scalar-relativistic r²SCAN gives an isolated pair of neutral Mg and Ar atoms (lowest electronic state found, positive if the Ar end is positive) a dipole at 0.4 Å internuclear separation of 1.16 D, a dipole at 0.45 Å internuclear separation of -0.63 D, a dipole at 0.5 Å internuclear separation of -0.20 D, a dipole at 0.6 Å internuclear separation of -0.20 D, a dipole at 0.7 Å internuclear separation of 2.94 D and a dipole at 0.8 Å internuclear separation of 3.38 D.